DFT results

[r2SCAN] SnReSe4 (space group C2/m): electronic density of states near the Fermi level (within about 0.2 eV) = 0.415 states/eV per atom, spin polarization P close to the Fermi level = 36.32 %, max. atomic spin moment ms = 1.867 Bohr magnetons
[LDA] CsScSSe (space group R3m): lowest zone-centre optic mode frequency (negative when imaginary) = 70.23 cm^-1
[rVV10] MoCo3 (space group P-6m2): orbital moment of the most magnetic element = 0.095 Bohr magnetons
[HSE06+D3(BJ)] C8H6Se2 (space group P2_1/c): computed smallest direct gap = 3.287 eV, Hill-averaged shear modulus GH = 3.42 GPa, Hill-averaged Young's modulus = 9.26 GPa, Poisson's ratio (Voigt–Reuss–Hill average) = 0.355